## orthorhombic BaPbO$_{2}$ (Pmc2$_{1}$, no. 26)
rev-vdW-DF2 results
remark: doubtful: the cell and its end members may not have kept one structure
mixing enthalpy with respect to Pbcm PbO and Pbcm BaO: -46.28 meV atom⁻¹

## BaPb3O4 (Pm)
SevenNet-l3i5+D3(BJ) (machine-learned potential) results
remark: doubtful: the cell and its end members may not have kept one structure
mixing enthalpy with respect to Pbcm PbO and Pbcm BaO: -20.13 meV atom⁻¹